Relaxed structures from a DFT study of the reaction GeH3C4H9(g) → GeH2C4H9* + H* (dissociative adsorption) at facing atoms of two dimer rows (bare Si and bare Si) on clean Si(001)-2×1

They can include metastable forms and reference structures, such as a clean host or a free molecule. Learned potentials proposed many of the starting structures, and made any amorphous part.

A slab (H32Si112), relaxed in r2SCAN+rVV10 with the first 64 atoms held:
144
Lattice="15.3748 0 0 0 15.3748 0 0 0 30" pbc="T T F"
H 1.922 0.789 6
H 5.766 0.789 6
H 9.609 0.789 6
H 13.453 0.789 6
H 1.922 3.055 6
H 5.766 3.055 6
H 9.609 3.055 6
H 13.453 3.055 6
H 1.922 4.633 6
H 5.766 4.633 6
H 9.609 4.633 6
H 13.453 4.633 6
H 1.922 6.899 6
H 5.766 6.899 6
H 9.609 6.899 6
H 13.453 6.899 6
H 1.922 8.476 6
H 5.766 8.476 6
H 9.609 8.476 6
H 13.453 8.476 6
H 1.922 10.742 6
H 5.766 10.742 6
H 9.609 10.742 6
H 13.453 10.742 6
H 1.922 12.32 6
H 5.766 12.32 6
H 9.609 12.32 6
H 13.453 12.32 6
H 1.922 14.586 6
H 5.766 14.586 6
H 9.609 14.586 6
H 13.453 14.586 6
Si 1.922 1.922 6.968
Si 5.766 1.922 6.968
Si 9.609 1.922 6.968
Si 13.453 1.922 6.968
Si 1.922 5.766 6.968
Si 5.766 5.766 6.968
Si 9.609 5.766 6.968
Si 13.453 5.766 6.968
Si 1.922 9.609 6.968
Si 5.766 9.609 6.968
Si 9.609 9.609 6.968
Si 13.453 9.609 6.968
Si 1.922 13.453 6.968
Si 5.766 13.453 6.968
Si 9.609 13.453 6.968
Si 13.453 13.453 6.968
Si 0 1.922 8.327
Si 3.844 1.922 8.327
Si 7.687 1.922 8.327
Si 11.531 1.922 8.327
Si 0 5.766 8.327
Si 3.844 5.766 8.327
Si 7.687 5.766 8.327
Si 11.531 5.766 8.327
Si 0 9.609 8.327
Si 3.844 9.609 8.327
Si 7.687 9.609 8.327
Si 11.531 9.609 8.327
Si 0 13.453 8.327
Si 3.844 13.453 8.327
Si 7.687 13.453 8.327
Si 11.531 13.453 8.327
Si 3.859 0 9.686
Si 7.622 0 9.682
Si 11.547 0 9.685
Si 15.31 0 9.682
Si 3.909 3.844 9.681
Si 7.671 3.844 9.685
Si 11.596 3.844 9.682
Si 15.359 3.844 9.685
Si 3.859 7.687 9.685
Si 7.622 7.687 9.682
Si 11.547 7.687 9.686
Si 15.31 7.687 9.682
Si 3.909 11.531 9.681
Si 7.672 11.531 9.685
Si 11.596 11.531 9.682
Si 15.359 11.531 9.685
Si 1.889 0.002 10.941
Si 9.577 -0.001 10.939
Si 1.955 3.846 10.939
Si 9.641 3.844 10.94
Si 1.89 7.688 10.94
Si 9.576 7.687 10.94
Si 1.955 11.533 10.939
Si 9.642 11.531 10.94
Si 5.737 -0.001 11.142
Si 13.424 0 11.142
Si 5.795 3.844 11.142
Si 13.482 3.844 11.142
Si 5.736 7.687 11.142
Si 13.424 7.687 11.142
Si 5.795 11.531 11.142
Si 13.482 11.531 11.142
Si 1.92 1.925 12.267
Si 9.61 1.922 12.264
Si 1.92 5.766 12.268
Si 9.611 5.766 12.268
Si 1.921 9.611 12.265
Si 9.61 9.609 12.266
Si 1.922 13.454 12.268
Si 9.609 13.453 12.268
Si 5.765 1.922 12.55
Si 13.452 1.922 12.551
Si 5.765 5.765 12.551
Si 13.453 5.765 12.551
Si 5.765 9.609 12.551
Si 13.453 9.608 12.551
Si 5.766 13.453 12.551
Si 13.452 13.452 12.551
Si 0.106 1.814 13.804
Si 7.796 1.817 13.798
Si 3.736 2.029 13.801
Si 11.422 2.027 13.801
Si 3.737 5.656 13.803
Si 11.425 5.658 13.805
Si 0.106 5.87 13.804
Si 7.793 5.875 13.804
Si 0.107 9.501 13.803
Si 7.794 9.502 13.802
Si 3.736 9.716 13.801
Si 11.423 9.714 13.802
Si 3.738 13.344 13.804
Si 11.424 13.343 13.805
Si 0.106 13.558 13.804
Si 7.794 13.56 13.803
Si 2.852 -0.001 14.534
Si 0.991 3.841 14.54
Si 8.68 3.846 14.534
Si 2.852 7.685 14.534
Si 10.539 7.686 14.539
Si 0.993 11.53 14.538
Si 8.679 11.531 14.537
Si 10.539 15.372 14.536
Si 0.629 -0.001 15.261
Si 8.316 0.002 15.258
Si 3.216 3.842 15.264
Si 10.903 3.842 15.262
Si 0.629 7.686 15.26
Si 8.314 7.689 15.264
Si 3.217 11.529 15.264
Si 10.902 11.528 15.262

A slab (C4GeH44Si112), relaxed in r2SCAN+rVV10 with the first 64 atoms held:
161
Lattice="15.3748 0 0 0 15.3748 0 0 0 30" pbc="T T F"
H 1.922 0.789 6
H 5.766 0.789 6
H 9.609 0.789 6
H 13.453 0.789 6
H 1.922 3.055 6
H 5.766 3.055 6
H 9.609 3.055 6
H 13.453 3.055 6
H 1.922 4.633 6
H 5.766 4.633 6
H 9.609 4.633 6
H 13.453 4.633 6
H 1.922 6.899 6
H 5.766 6.899 6
H 9.609 6.899 6
H 13.453 6.899 6
H 1.922 8.476 6
H 5.766 8.476 6
H 9.609 8.476 6
H 13.453 8.476 6
H 1.922 10.742 6
H 5.766 10.742 6
H 9.609 10.742 6
H 13.453 10.742 6
H 1.922 12.32 6
H 5.766 12.32 6
H 9.609 12.32 6
H 13.453 12.32 6
H 1.922 14.586 6
H 5.766 14.586 6
H 9.609 14.586 6
H 13.453 14.586 6
Si 1.922 1.922 6.968
Si 5.766 1.922 6.968
Si 9.609 1.922 6.968
Si 13.453 1.922 6.968
Si 1.922 5.766 6.968
Si 5.766 5.766 6.968
Si 9.609 5.766 6.968
Si 13.453 5.766 6.968
Si 1.922 9.609 6.968
Si 5.766 9.609 6.968
Si 9.609 9.609 6.968
Si 13.453 9.609 6.968
Si 1.922 13.453 6.968
Si 5.766 13.453 6.968
Si 9.609 13.453 6.968
Si 13.453 13.453 6.968
Si 0 1.922 8.327
Si 3.844 1.922 8.327
Si 7.687 1.922 8.327
Si 11.531 1.922 8.327
Si 0 5.766 8.327
Si 3.844 5.766 8.327
Si 7.687 5.766 8.327
Si 11.531 5.766 8.327
Si 0 9.609 8.327
Si 3.844 9.609 8.327
Si 7.687 9.609 8.327
Si 11.531 9.609 8.327
Si 0 13.453 8.327
Si 3.844 13.453 8.327
Si 7.687 13.453 8.327
Si 11.531 13.453 8.327
Si 3.861 0 9.684
Si 7.623 0 9.683
Si 11.547 0.001 9.685
Si 15.312 0.001 9.682
Si 3.904 3.844 9.685
Si 7.669 3.843 9.686
Si 11.599 3.843 9.681
Si 15.363 3.843 9.686
Si 3.858 7.687 9.684
Si 7.623 7.687 9.681
Si 11.548 7.687 9.684
Si 15.31 7.687 9.68
Si 3.903 11.53 9.684
Si 7.669 11.531 9.686
Si 11.596 11.531 9.682
Si 15.358 11.532 9.684
Si 1.893 0.004 10.939
Si 9.577 -0.001 10.942
Si 9.643 3.839 10.936
Si 1.888 7.686 10.939
Si 9.578 7.687 10.938
Si 1.948 11.531 10.946
Si 9.641 11.531 10.939
Si 1.953 3.85 10.951
Si 5.737 0 11.142
Si 13.424 0.002 11.14
Si 5.791 3.843 11.143
Si 13.486 3.845 11.141
Si 5.737 7.686 11.139
Si 13.425 7.686 11.14
Si 5.791 11.53 11.142
Si 13.483 11.53 11.14
Si 1.924 1.922 12.271
Si 9.612 1.921 12.27
Si 1.925 5.771 12.276
Si 9.617 5.762 12.259
Si 1.917 9.608 12.262
Si 9.613 9.609 12.266
Si 1.918 13.459 12.265
Si 9.61 13.451 12.268
Si 5.757 5.766 12.549
Si 13.469 5.765 12.549
Si 5.76 9.607 12.549
Si 13.462 9.608 12.547
Si 13.452 13.454 12.546
Si 5.764 1.92 12.554
Si 13.459 1.923 12.55
Si 5.764 13.453 12.55
Si 0.111 1.821 13.806
Si 7.793 1.804 13.806
Si 3.738 2.035 13.812
Si 11.43 2.029 13.804
Si 3.725 5.685 13.797
Si 11.436 5.653 13.791
Si 0.115 5.892 13.816
Si 7.795 5.852 13.782
Si 0.109 9.479 13.805
Si 7.792 9.495 13.797
Si 3.717 9.699 13.775
Si 11.433 9.722 13.799
Si 11.427 13.345 13.803
Si 3.733 13.359 13.8
Si 0.103 13.567 13.798
Si 7.793 13.55 13.803
Si 2.843 0.009 14.543
Si 10.549 0 14.541
Si 8.683 3.831 14.533
Si 0.993 3.859 14.531
Si 10.563 7.685 14.521
Si 0.966 11.522 14.507
Si 8.676 11.521 14.54
Si 2.933 7.696 14.727
Si 3.216 3.863 15.249
Si 8.34 7.666 15.221
Si 3.183 11.525 15.206
Si 0.617 0.003 15.266
Si 10.907 3.846 15.26
Si 0.6 7.692 15.322
Si 10.903 11.53 15.265
Si 8.322 15.363 15.261
H 3.627 7.795 16.31
H 6.299 9.929 16.509
H 5.806 6.949 17.028
H 5.386 12.124 17.21
H 7.151 12.111 17.362
Ge 4.612 7.706 17.594
C 6.235 10.154 17.584
C 6.224 11.673 17.744
H 4.065 10.125 17.791
H 8.378 9.947 17.852
C 4.933 9.552 18.128
H 7.489 8.468 18.191
C 7.452 9.556 18.281
H 3.772 6.87 18.549
H 6.143 11.947 18.8
H 4.929 9.573 19.224
H 7.44 9.814 19.344

A slab (C4GeH44Si112), relaxed in r2SCAN+rVV10 with the first 64 atoms held:
161
Lattice="15.3748 0 0 0 15.3748 0 0 0 30" pbc="T T F"
H 1.922 0.789 6
H 5.766 0.789 6
H 9.609 0.789 6
H 13.453 0.789 6
H 1.922 3.055 6
H 5.766 3.055 6
H 9.609 3.055 6
H 13.453 3.055 6
H 1.922 4.633 6
H 5.766 4.633 6
H 9.609 4.633 6
H 13.453 4.633 6
H 1.922 6.899 6
H 5.766 6.899 6
H 9.609 6.899 6
H 13.453 6.899 6
H 1.922 8.476 6
H 5.766 8.476 6
H 9.609 8.476 6
H 13.453 8.476 6
H 1.922 10.742 6
H 5.766 10.742 6
H 9.609 10.742 6
H 13.453 10.742 6
H 1.922 12.32 6
H 5.766 12.32 6
H 9.609 12.32 6
H 13.453 12.32 6
H 1.922 14.586 6
H 5.766 14.586 6
H 9.609 14.586 6
H 13.453 14.586 6
Si 1.922 1.922 6.968
Si 5.766 1.922 6.968
Si 9.609 1.922 6.968
Si 13.453 1.922 6.968
Si 1.922 5.766 6.968
Si 5.766 5.766 6.968
Si 9.609 5.766 6.968
Si 13.453 5.766 6.968
Si 1.922 9.609 6.968
Si 5.766 9.609 6.968
Si 9.609 9.609 6.968
Si 13.453 9.609 6.968
Si 1.922 13.453 6.968
Si 5.766 13.453 6.968
Si 9.609 13.453 6.968
Si 13.453 13.453 6.968
Si 0 1.922 8.327
Si 3.844 1.922 8.327
Si 7.687 1.922 8.327
Si 11.531 1.922 8.327
Si 0 5.766 8.327
Si 3.844 5.766 8.327
Si 7.687 5.766 8.327
Si 11.531 5.766 8.327
Si 0 9.609 8.327
Si 3.844 9.609 8.327
Si 7.687 9.609 8.327
Si 11.531 9.609 8.327
Si 0 13.453 8.327
Si 3.844 13.453 8.327
Si 7.687 13.453 8.327
Si 11.531 13.453 8.327
Si 3.86 0 9.684
Si 7.623 0 9.681
Si 11.548 0 9.687
Si 15.312 0.001 9.682
Si 3.904 3.844 9.684
Si 7.671 3.844 9.685
Si 11.6 3.843 9.683
Si 15.361 3.843 9.687
Si 3.858 7.687 9.684
Si 7.623 7.687 9.681
Si 11.549 7.687 9.685
Si 15.31 7.687 9.68
Si 3.902 11.53 9.683
Si 7.671 11.531 9.684
Si 11.597 11.531 9.683
Si 15.356 11.533 9.684
Si 1.893 0.004 10.94
Si 1.952 3.85 10.95
Si 9.644 3.841 10.938
Si 1.887 7.686 10.937
Si 9.578 7.687 10.938
Si 1.945 11.533 10.942
Si 9.641 11.529 10.94
Si 9.576 15.372 10.941
Si 5.737 0 11.14
Si 13.425 0.001 11.142
Si 5.793 3.843 11.14
Si 13.486 3.846 11.146
Si 5.737 7.686 11.137
Si 13.426 7.686 11.141
Si 5.793 11.53 11.137
Si 13.483 11.529 11.145
Si 1.925 1.923 12.27
Si 9.61 1.92 12.268
Si 1.924 5.772 12.274
Si 9.615 5.765 12.262
Si 1.912 9.61 12.256
Si 9.611 9.607 12.269
Si 9.609 13.449 12.269
Si 1.92 13.457 12.266
Si 5.765 1.921 12.548
Si 5.76 5.765 12.546
Si 5.761 9.608 12.543
Si 5.766 13.451 12.545
Si 13.459 1.921 12.554
Si 13.47 5.768 12.555
Si 13.463 9.605 12.552
Si 13.454 13.455 12.55
Si 0.114 1.819 13.808
Si 7.791 1.806 13.802
Si 3.742 2.035 13.807
Si 11.427 2.026 13.804
Si 3.727 5.677 13.789
Si 11.433 5.659 13.798
Si 0.119 5.894 13.821
Si 7.792 5.858 13.787
Si 0.113 9.477 13.811
Si 7.788 9.498 13.798
Si 3.715 9.703 13.758
Si 11.431 9.72 13.802
Si 11.425 13.344 13.804
Si 3.739 13.352 13.796
Si 7.791 13.55 13.803
Si 0.107 13.564 13.803
Si 2.86 0.005 14.538
Si 8.679 3.834 14.531
Si 0.997 3.857 14.529
Si 10.554 7.689 14.534
Si 0.976 11.52 14.511
Si 8.676 11.521 14.544
Si 10.534 15.372 14.536
Si 2.953 7.698 14.72
Si 3.22 3.861 15.247
Si 8.321 7.672 15.237
Si 3.197 11.518 15.208
Si 0.639 0.001 15.262
Si 10.902 3.845 15.256
Si 0.623 7.69 15.327
Si 10.907 11.53 15.269
Si 8.31 15.366 15.263
H 3.888 7.74 16.177
H 5.638 10.383 16.632
H 8.017 9.918 17.223
H 7.604 11.625 17.503
H 6.36 8.141 17.612
C 5.918 10.273 17.69
Ge 3.878 8.121 17.76
C 7.404 10.598 17.822
H 2.699 9.066 17.904
C 5.661 8.822 18.108
H 5.282 12.281 18.196
H 3.602 6.761 18.385
H 4.016 11.081 18.399
C 5.088 11.254 18.509
H 7.732 10.51 18.862
H 5.816 8.704 19.189
H 5.345 11.172 19.57

A slab (C4GeH44Si112), relaxed in r2SCAN+rVV10 with the first 64 atoms held:
161
Lattice="15.3748 0 0 0 15.3748 0 0 0 30" pbc="T T F"
H 1.922 0.789 6
H 5.766 0.789 6
H 9.609 0.789 6
H 13.453 0.789 6
H 1.922 3.055 6
H 5.766 3.055 6
H 9.609 3.055 6
H 13.453 3.055 6
H 1.922 4.633 6
H 5.766 4.633 6
H 9.609 4.633 6
H 13.453 4.633 6
H 1.922 6.899 6
H 5.766 6.899 6
H 9.609 6.899 6
H 13.453 6.899 6
H 1.922 8.476 6
H 5.766 8.476 6
H 9.609 8.476 6
H 13.453 8.476 6
H 1.922 10.742 6
H 5.766 10.742 6
H 9.609 10.742 6
H 13.453 10.742 6
H 1.922 12.32 6
H 5.766 12.32 6
H 9.609 12.32 6
H 13.453 12.32 6
H 1.922 14.586 6
H 5.766 14.586 6
H 9.609 14.586 6
H 13.453 14.586 6
Si 1.922 1.922 6.968
Si 5.766 1.922 6.968
Si 9.609 1.922 6.968
Si 13.453 1.922 6.968
Si 1.922 5.766 6.968
Si 5.766 5.766 6.968
Si 9.609 5.766 6.968
Si 13.453 5.766 6.968
Si 1.922 9.609 6.968
Si 5.766 9.609 6.968
Si 9.609 9.609 6.968
Si 13.453 9.609 6.968
Si 1.922 13.453 6.968
Si 5.766 13.453 6.968
Si 9.609 13.453 6.968
Si 13.453 13.453 6.968
Si 0 1.922 8.327
Si 3.844 1.922 8.327
Si 7.687 1.922 8.327
Si 11.531 1.922 8.327
Si 0 5.766 8.327
Si 3.844 5.766 8.327
Si 7.687 5.766 8.327
Si 11.531 5.766 8.327
Si 0 9.609 8.327
Si 3.844 9.609 8.327
Si 7.687 9.609 8.327
Si 11.531 9.609 8.327
Si 0 13.453 8.327
Si 3.844 13.453 8.327
Si 7.687 13.453 8.327
Si 11.531 13.453 8.327
Si 3.86 0 9.683
Si 7.623 0 9.681
Si 11.549 -0.001 9.685
Si 15.311 -0.001 9.682
Si 3.903 3.845 9.684
Si 7.67 3.844 9.685
Si 11.597 3.844 9.682
Si 15.357 3.842 9.684
Si 3.858 7.687 9.685
Si 7.623 7.687 9.682
Si 11.548 7.687 9.685
Si 15.31 7.688 9.68
Si 3.904 11.53 9.684
Si 7.671 11.531 9.686
Si 11.599 11.532 9.682
Si 15.361 11.532 9.686
Si 9.578 -0.001 10.938
Si 1.947 3.845 10.945
Si 9.641 3.845 10.938
Si 1.888 7.687 10.938
Si 9.578 7.687 10.939
Si 1.951 11.527 10.949
Si 9.643 11.533 10.939
Si 1.892 15.371 10.94
Si 5.737 -0.001 11.139
Si 5.792 3.847 11.14
Si 13.483 3.844 11.143
Si 5.737 7.687 11.14
Si 13.425 7.688 11.141
Si 5.793 11.53 11.141
Si 13.485 11.531 11.144
Si 13.425 15.373 11.142
Si 1.918 1.918 12.264
Si 9.61 1.922 12.262
Si 1.915 5.766 12.264
Si 9.611 5.766 12.269
Si 1.922 9.604 12.27
Si 9.615 9.61 12.264
Si 1.924 13.453 12.271
Si 9.609 13.454 12.269
Si 5.765 1.923 12.544
Si 13.462 5.767 12.549
Si 5.762 9.608 12.549
Si 5.765 13.453 12.548
Si 13.452 1.92 12.55
Si 5.759 5.768 12.551
Si 13.468 9.609 12.551
Si 13.458 13.454 12.554
Si 0.106 1.809 13.802
Si 7.795 1.82 13.792
Si 3.738 2.021 13.794
Si 11.422 2.031 13.801
Si 3.713 5.676 13.776
Si 11.432 5.656 13.8
Si 0.109 5.895 13.81
Si 7.792 5.879 13.8
Si 0.116 9.482 13.815
Si 7.795 9.513 13.792
Si 3.724 9.697 13.784
Si 11.435 9.722 13.796
Si 3.742 13.338 13.806
Si 11.426 13.352 13.805
Si 0.112 13.554 13.809
Si 7.79 13.569 13.805
Si 10.53 0.004 14.534
Si 0.973 3.852 14.512
Si 8.675 3.85 14.536
Si 10.561 7.691 14.528
Si 0.995 11.516 14.527
Si 8.679 11.541 14.532
Si 2.861 15.367 14.537
Si 2.939 7.685 14.729
Si 3.192 3.845 15.217
Si 8.336 7.7 15.242
Si 3.219 11.512 15.243
Si 8.305 0.012 15.265
Si 10.902 3.846 15.266
Si 0.608 7.686 15.322
Si 10.902 11.533 15.258
Si 0.64 15.372 15.26
H 5.593 5.612 16.196
H 3.789 7.81 16.231
H 6.568 3.375 16.595
C 5.644 5.882 17.256
H 6.547 6.483 17.392
C 6.773 3.685 17.624
H 7.751 4.179 17.649
Ge 4.102 7.007 17.616
H 2.815 6.258 17.917
H 4.72 4.103 18.02
C 5.679 4.624 18.128
H 6.838 2.782 18.235
H 4.304 8.198 18.545
C 5.886 4.978 19.597
H 6.831 5.509 19.737
H 5.085 5.618 19.98
H 5.908 4.08 20.217
